Calculated properties

We ran HSE06 hybrid DFT on a Mn interstitial in gallium aluminum phosphide Ga3AlP4 (space group P-43m) (alloy with ordered site occupancies) and found that its nearest-neighbour Mn–P distance, charge state +2 is 2.41 Å, its nearest-neighbour Mn–P distance, charge state +1 is 2.39 Å and its nearest-neighbour Mn–P distance, charge state 0 is 2.39 Å.